Simulation summary

TaO₅As (Pnma), (1 0 0) face
functional: r2SCAN
remark: may be polar
surface energy per unit area: 1.6 J m⁻²

NC–Si(O)(O)–O–Si–H dimers at +1% strain
functional: Quantum ESPRESSO (PBE, equivalent core)
Si 2p chemical shift for the right-hand atom: 1.24 eV

InNi₂La (Pmma)
functional: r2SCAN
calculated band gap: 0.0 eV

Co₃CsO₆ (P3̄1m)
functional: r2SCAN
maximum on-site magnetic moment: 0.79 μB
saturation magnetisation μ_0M_s: 0.00 T
energy of the lowest non-ferromagnetic order relative to the ferromagnetic state: -29 meV per magnetic atom

CdCaLi₄O₄ (P3̄m1)
functional: r2SCAN
magnetic moment: 0.0 μB/atom

Pb₂Nb₂Zr₂C₃ (P3̄m1), (0001) face
functional: r2SCAN+rVV10
surface energy per unit area: 0.2 J m⁻²

LiVO₄H₂ (P2₁)
functional: r2SCAN
mass per unit volume: 1.93 g/cc
E_hull (compound itself excluded from the hull): 52 meV per atom
cohesive energy of the solid: 4.71 eV/atom

SnLa₃ (Pm3̄m), (1 1 1) face
functional: PBE
surface energy per unit area: 0.8 J m⁻²